Q: What does RPBE give for C diffusion along the Σ27 (115)[1-10] symmetric tilt grain boundary in fcc Cu (remark: the same calculation in r2SCAN missed its lab check)?
A: The ΔE_sub of C relative to the most stable C state there is 0.73 eV and the energy of C in the interstitial position above its ground-state configuration there is 0.00 eV.